## isolated neutral Co–Lu atom pair, lowest electronic state found, relative to the separate atoms
scalar-relativistic LDA results
remark: not checked against measurements
interaction energy at a separation of 0.3 Å: 10454.7 eV
interaction energy at a separation of 0.35 Å: 6916.9 eV
interaction energy at a separation of 0.4 Å: 4655.9 eV
interaction energy at a separation of 0.45 Å: 3219.6 eV
interaction energy at a separation of 0.5 Å: 2289.8 eV
interaction energy at a separation of 0.6 Å: 1221.8 eV

## isolated neutral Ne–Mn atom pair, lowest electronic state found, relative to the separate atoms
scalar-relativistic MP2 results
remark: not checked against measurements
interaction energy at a separation of 0.4 Å: 1021.9 eV
interaction energy at a separation of 0.45 Å: 715.4 eV
interaction energy at a separation of 0.5 Å: 511.0 eV
interaction energy at a separation of 0.6 Å: 279.3 eV
interaction energy at a separation of 0.7 Å: 167.6 eV
interaction energy at a separation of 0.8 Å: 108.5 eV

## isolated neutral Pd–Ta atom pair, lowest electronic state found, relative to the separate atoms
scalar-relativistic ωB97M-V results
remark: not checked against measurements; lacks spin-orbit coupling, which matters here
interaction energy at a separation of 1.1 Å: 141.5 eV
interaction energy at a separation of 1.2 Å: 87.02 eV
interaction energy at a separation of 1.3 Å: 53.05 eV
interaction energy at a separation of 1.4 Å: 31.81 eV
interaction energy at a separation of 1.5 Å: 18.56 eV
interaction energy at a separation of 1.6 Å: 10.33 eV

## an isolated pair of neutral He and Ba atoms, lowest electronic state found, relative to the separate atoms
scalar-relativistic LDA results
remark: not checked against measurements
interaction energy at a separation of 2.4 Å: 0.355 eV
interaction energy at a separation of 2.6 Å: 0.251 eV
interaction energy at a separation of 2.8 Å: 0.184 eV
interaction energy at a separation of 3 Å: 0.134 eV
interaction energy at a separation of 3.25 Å: 0.085 eV
interaction energy at a separation of 3.5 Å: 0.050 eV

## isolated neutral Fe–Pt atom pair, lowest electronic state found, relative to the separate atoms
scalar-relativistic r²SCAN results
remark: not checked against measurements
interaction energy at a separation of 0.3 Å: 11052.2 eV
interaction energy at a separation of 0.35 Å: 7303.8 eV
interaction energy at a separation of 0.4 Å: 4943.9 eV
interaction energy at a separation of 0.45 Å: 3462.4 eV
interaction energy at a separation of 0.5 Å: 2492.1 eV
interaction energy at a separation of 0.6 Å: 1341.9 eV

## isolated neutral Sc–Sb atom pair, lowest electronic state found, relative to the separate atoms
scalar-relativistic Hartree-Fock results
remark: not checked against measurements
interaction energy at a separation of 2 Å: 4.705 eV
interaction energy at a separation of 2.2 Å: 2.138 eV
interaction energy at a separation of 2.4 Å: 0.791 eV

## isolated neutral Li–Al atom pair, lowest electronic state found, relative to the separate atoms
scalar-relativistic MP2 results
remark: not checked against measurements
interaction energy at a separation of 1.2 Å: 8.697 eV
interaction energy at a separation of 1.3 Å: 6.513 eV
interaction energy at a separation of 1.4 Å: 4.856 eV
interaction energy at a separation of 1.5 Å: 3.569 eV
interaction energy at a separation of 1.6 Å: 2.568 eV
interaction energy at a separation of 1.8 Å: 1.219 eV

## isolated neutral Ar–Ta atom pair, lowest electronic state found, relative to the separate atoms
scalar-relativistic ωB97M-V results
remark: not checked against measurements; lacks spin-orbit coupling, which matters here
interaction energy at a separation of 1.6 Å: 13.67 eV
interaction energy at a separation of 1.8 Å: 6.343 eV
interaction energy at a separation of 2 Å: 2.894 eV
interaction energy at a separation of 2.2 Å: 1.370 eV
interaction energy at a separation of 2.4 Å: 0.708 eV
interaction energy at a separation of 2.6 Å: 0.404 eV

## isolated neutral C–Br atom pair, lowest electronic state found, relative to the separate atoms
scalar-relativistic CCSD(T) results
remark: not checked against measurements
interaction energy at a separation of 1.5 Å: -1.564 eV
interaction energy at a separation of 1.6 Å: -2.706 eV

## isolated neutral Al–Re atom pair, lowest electronic state found, relative to the separate atoms
scalar-relativistic ωB97M-V results
remark: not checked against measurements
interaction energy at a separation of 0.6 Å: 768.7 eV
interaction energy at a separation of 0.7 Å: 452.9 eV
interaction energy at a separation of 0.8 Å: 281.7 eV

## isolated neutral Ca–Ni atom pair, lowest electronic state found, relative to the separate atoms
scalar-relativistic MP2 results
remark: not checked against measurements; far from CCSD(T), as second order isn't enough
interaction energy at a separation of 1.2 Å: 19.77 eV
interaction energy at a separation of 1.3 Å: 9.862 eV
interaction energy at a separation of 1.4 Å: 3.897 eV
interaction energy at a separation of 1.5 Å: 0.471 eV
interaction energy at a separation of 1.6 Å: -1.394 eV
interaction energy at a separation of 1.8 Å: -2.846 eV

## isolated neutral Ne–Ca atom pair, lowest electronic state found, relative to the separate atoms
scalar-relativistic MP2 results
remark: not checked against measurements
interaction energy at a separation of 0.9 Å: 71.86 eV
interaction energy at a separation of 1 Å: 49.92 eV
interaction energy at a separation of 1.1 Å: 34.87 eV
interaction energy at a separation of 1.2 Å: 23.94 eV
interaction energy at a separation of 1.3 Å: 16.13 eV
interaction energy at a separation of 1.4 Å: 10.72 eV

## isolated neutral Ca–Fe atom pair, lowest electronic state found, relative to the separate atoms
scalar-relativistic PBE0 results
remark: not checked against measurements
interaction energy at a separation of 1.8 Å: 1.711 eV
interaction energy at a separation of 2 Å: 1.046 eV
interaction energy at a separation of 2.2 Å: 0.208 eV

## an isolated pair of neutral In and Ir atoms, lowest electronic state found, relative to the separate atoms
scalar-relativistic r²SCAN results
remark: not checked against measurements; lacks spin-orbit coupling, which matters here
interaction energy at a separation of 1.8 Å: 6.241 eV
interaction energy at a separation of 2 Å: 0.248 eV
interaction energy at a separation of 2.2 Å: -2.008 eV
interaction energy at a separation of 2.4 Å: -2.862 eV

## isolated neutral Os–Au atom pair, lowest electronic state found, relative to the separate atoms
scalar-relativistic CCSD(T) results
remark: not checked against measurements
interaction energy at a separation of 0.45 Å: 7874.1 eV
interaction energy at a separation of 1 Å: 325.7 eV
interaction energy at a separation of 1.1 Å: 202.0 eV

## isolated neutral Mg–Pb atom pair, lowest electronic state found, relative to the separate atoms
scalar-relativistic r²SCAN results
remark: not checked against measurements; lacks spin-orbit coupling, which matters here
interaction energy at a separation of 1.6 Å: 12.17 eV
interaction energy at a separation of 1.8 Å: 5.496 eV
interaction energy at a separation of 2 Å: 2.035 eV
interaction energy at a separation of 2.2 Å: 0.252 eV
interaction energy at a separation of 2.4 Å: -0.607 eV
interaction energy at a separation of 2.6 Å: -0.956 eV